Simulation summary

compound	symmetry	system	functional	remark	relaxation volume ΔV_rel of the 0 charge state [Å3]	dE_f/dε for biaxial strain in the (001) plane, tension positive, q = 0 [meV/%]	strain derivative of the defect formation energy for uniaxial stress along [100] (tensile strain positive), charge state 0, minimum over defect orientations [meV/%]	highest slope of formation energy vs. tensile strain among defect orientations, uniaxial stress along [100], charge 0 [meV/%]
4H-SiC	P63mc	O on C's site next to a vacancy of C, in its lowest form at each charge	DD-r2SCAN	not checked against measurements	-1.5	243	-74	183